Simulation summary

tetragonal CdHgZn<sub>2</sub>Te<sub>4</sub> (space group P-42m) by PET-OMAD-S (machine-learned potential) => ΔE<sub>f</sub> -0.3 eV atom⁻¹
orthorhombic Cs<sub>2</sub>SeS<sub>2</sub> (space group Cmc2<sub>1</sub>) by DFT-PBEsol => θ<sub>D</sub> from elastic constants 145.4 K
monoclinic In<sub>2</sub>Ge<sub>2</sub>O<sub>7</sub> by r2SCAN+D3(BJ) => lowest optical phonon frequency at Γ (imaginary shown as negative) -31.97 cm^-1, average electronic part of the relative permittivity 3.573, long-wavelength refractive index n<sub>∞</sub> averaged over polarisation directions 1.890
rhombohedral FrPtCl<sub>6</sub> (space group R-3m) by hybrid DFT (HSE06) => volume 32 Å^3/atom